Calculated properties

Formula & Symmetry & Case & Theory & Result \\
\hline
YCu4P2 & P42/mnm & (001) surface, 3.7 Å film & r2SCAN+SOC & work function Φ 3.56 eV \\
copper molybdenum selenide Cu₂MoSe₄ & I-42m, tetragonal & neutral Cu vacancy (V_Cu), 35-atom simulation cell & r2SCAN+rVV10 & mean outward NN displacement Δr around the defect -0.056 Å; maximum host-atom displacement 0.073 Å \\